Calculated properties

Calculations on the O atom (of those within 4 Å) whose 1s level changes most at an O vacancy (charge +2) in amorphous In-Ga-Zn-O (In:Ga:Zn = 3:1:2) with LAK with a full core hole on r²SCAN geometries (remark: such values missed their lab check; a learned potential made the glass; some sites aren't minima in HSE06; some sites include a lasting rearrangement of the glass) yield a 29-site average of the O K-edge NEXAFS centroid shift with respect to the same atom in the defect-free cell of -0.08 eV, a shift in the centre of gravity of the O K-edge absorption with respect to the same atom in the absence of the defect, minimum across 29 sites of -0.90 eV, a maximum signed shift among 29 sites of the O K-edge NEXAFS centroid from that of the same atom in the defect-free cell of 0.60 eV, a standard deviation (1σ) of the O K-edge absorption centroid shift over 29 sites of 0.28 eV, an O K-edge NEXAFS centroid shift from the defect-free reference at the same atom, averaged over 6 sites with 2 In, 1 Ga and 1 Zn nearest neighbors of -0.17 eV and a first-moment (centroid) shift ΔE of the O K-edge absorption versus the same atom in the defect-free host, mean for the 5 sites coordinated to 2 In and 2 Zn of -0.05 eV.
Calculations on a hydroxyl's O at interstitial H (charge +1) in amorphous In-Ga-Zn oxide (In:Ga:Zn = 2:1:1) with r²SCAN with a full core hole (remark: such values missed their lab check; a learned potential made the glass; some sites aren't minima in HSE06; some sites include a lasting rearrangement of the glass) yield a 33-site average of the O K-edge NEXAFS centroid shift with respect to the same atom in the defect-free cell of 0.97 eV, a shift in the centre of gravity of the O K-edge absorption with respect to the same atom in the absence of the defect, minimum across 33 sites of 0.59 eV, a maximum signed shift among 33 sites of the O K-edge NEXAFS centroid from that of the same atom in the defect-free cell of 1.31 eV, a standard deviation (1σ) of the O K-edge absorption centroid shift over 33 sites of 0.18 eV, a first-moment (centroid) shift ΔE of the O K-edge absorption versus the same atom in the defect-free host, mean for the 7 sites coordinated to 2 In and 1 Zn of 1.05 eV and an O K-edge NEXAFS centroid shift from the defect-free reference at the same atom, averaged over 8 sites with 3 In nearest neighbors of 0.90 eV.
Calculations on a hydroxyl's O at interstitial H (charge +1) in amorphous In-Ga-Zn-O (In:Ga:Zn = 1:1:2) with LAK with a full core hole on r²SCAN geometries (remark: such values missed their lab check; a learned potential made the glass; some sites include a lasting rearrangement of the glass) yield a first-moment (centroid) shift ΔE of the O K-edge absorption versus the same atom in the defect-free host, mean for the 3 sites coordinated to 1 In and 1 Ga of 0.87 eV, an O K-edge NEXAFS centroid shift from the defect-free reference at the same atom, averaged over 3 sites with 1 In, 1 Ga and 1 Zn nearest neighbors of 1.07 eV, a first-moment (centroid) shift ΔE of the O K-edge absorption versus the same atom in the defect-free host, mean for the 9 sites coordinated to 1 In and 2 Zn of 0.90 eV and an O K-edge NEXAFS centroid shift from the defect-free reference at the same atom, averaged over 3 sites with 3 Zn nearest neighbors of 0.93 eV.
Calculations on the O atom (of those within 4 Å) whose 1s level changes most at an O vacancy (charge +2) in amorphous In-Ga-Zn oxide (In:Ga:Zn = 3:2:1) with r²SCAN with a full core hole (remark: such values missed their lab check; a learned potential made the glass; some sites aren't minima in HSE06; some sites include a lasting rearrangement of the glass) yield a 36-site average of the O K-edge NEXAFS centroid shift with respect to the same atom in the defect-free cell of -0.07 eV, a shift in the centre of gravity of the O K-edge absorption with respect to the same atom in the absence of the defect, minimum across 36 sites of -0.53 eV, a maximum signed shift among 36 sites of the O K-edge NEXAFS centroid from that of the same atom in the defect-free cell of 0.42 eV, a standard deviation (1σ) of the O K-edge absorption centroid shift over 36 sites of 0.21 eV, a first-moment (centroid) shift ΔE of the O K-edge absorption versus the same atom in the defect-free host, mean for the 4 sites coordinated to 2 In and 1 Ga of -0.01 eV and an O K-edge NEXAFS centroid shift from the defect-free reference at the same atom, averaged over 5 sites with 2 In, 1 Ga and 1 Zn nearest neighbors of -0.09 eV.
Calculations on the O atom (of those within 4 Å) whose 1s level changes most at an O vacancy (charge 0) in amorphous In-Ga-Zn oxide (In:Ga:Zn = 2:1:2) with r²SCAN with a full core hole (remark: such values missed their lab check; a learned potential made the glass; some sites may ionize in a larger cell; some sites include a lasting rearrangement of the glass) yield a first-moment (centroid) shift ΔE of the O K-edge absorption versus the same atom in the defect-free host, mean for the 3 sites coordinated to 1 In and 2 Ga of -0.06 eV.